Task: estimate the r2SCAN meta-GGA result for the (11-20) surface plane of Ga3ZnY2 (#156) (thickness t = 6.5 Å) (remark: doubtful).
Answer: DOS within ~0.2 eV of EF 0.567 states/eV per atom

Q: What does r2SCAN meta-GGA give for a neutral Cu-on-Mg antisite in MgLa2Cu3Zn4 (P-4m2) (40-atom cell, from the pure elements)?
A: The formation energy is 0.15 eV.

Q: What does HSE06 hybrid DFT give for tantalum substituting for niobium in GaNbTiC (#187) (1 out of 8)?
A: The substitutional energy is -0.01 eV.

Q: What does HSE06 hybrid DFT give for the (11-20) surface plane of Ti2HfC2 (#166) (thickness t = 7.9 Å)?
A: The electron work function is 3.23 eV.